Computed values

| crystal | case | method | remark | areal density of contacts from the film's Zr to the electrode's Mo [per nm²] | shortest length of contacts from the film's Zr to the electrode's Mo [Å] | mean length of contacts from the film's Zr to the electrode's Mo [Å] | areal density of contacts from the film's Hf to the electrode's Mo [per nm²] | shortest length of contacts from the film's Hf to the electrode's Mo [Å] | mean length of contacts from the film's Hf to the electrode's Mo [Å] |
|---|---|---|---|---|---|---|---|---|---|
| a shorted capacitor of polar (Pca21) Hf0.5Zr0.5O2 (001) between Mo(110) electrodes | 8 cation planes thick, ordered alloy, bcc Mo strained to fit the film, abrupt single-domain model, polarization counted from cubic fluorite, with 1/2 O added and 1/2 H added for each outermost cation at its top interface, polarized toward the top interface, at the interface that the polarization points toward | r2SCAN+rVV10 | not checked against measurements | 13.9 | 2.94 | 3.32 | 13.9 | 2.95 | 3.36 |